DFT results

compound; space group; system; method; result
Ni₂NbZr; #6; uniaxial strain ∥ [010]: -2.4%; r2SCAN meta-GGA; "N(E) within ~0.2 eV of EF 1.007 states/eV per atom; average Fermi velocity 2.169 10⁵ m/s; strain energy Es 3.486 meV/atom; uniaxial stress σ (positive in tension) -2.859 GPa"
NbReS2Se2; P-6m2; -; r²SCAN+D3(BJ); "crystal density 6.973 g/cm3; nearest-neighbor distance averaged over all atoms 2.489 Å; cell parameter a 3.349 Å; lattice parameter c 12.28 Å; mean bond length between the Nb site and its 6 nearest neighbours 2.573 Å"
ordered W₀.₅Mo₀.₅S₂; -; two-dimensional crystal; DFT-LDA; IP 6.09 eV
S3Br; -; sheet; HSE06@PBE; electron affinity 4.92 eV